Simulation summary

PET-OMat-S (machine-learned potential) gives HfPd6Ge3Si3 in P-6m2 (remark: without LO-TO splitting) a top zone-centre optical mode of 367 cm^-1.
SevenNet-0+D3(BJ) (machine-learned potential) gives VCr2AlO6 in R3 (remark: not the ground state; without LO-TO splitting) a top zone-centre optical mode of 631 cm^-1.
PET-OMat-S (machine-learned potential) gives LuPtIn2 in P4/mmm (remark: without LO-TO splitting) a top zone-centre optical mode of 155 cm^-1.
PET-OMAD-S (machine-learned potential) predicts that SrB6 in Pm-3m (-1.6% uniaxial strain along [110]) (remark: without LO-TO splitting) has a top zone-centre optical mode of 1200 cm^-1.